Calculated properties

With r2SCAN+U, we obtain for WV7O16 [No. 8] a compression modulus of 223 GPa. With r2SCAN+rVV10, we obtain for NiTeSe5 [No. 11] a net spin moment of 0.00 Bohr magnetons per atom. With r²SCAN, we obtain for ThScZrP2ON [R3m] a net spin moment of 0.00 Bohr magnetons per atom. With r²SCAN, we obtain for W2MoN6 [P-62m] an E_form of -0.38 eV atom⁻¹.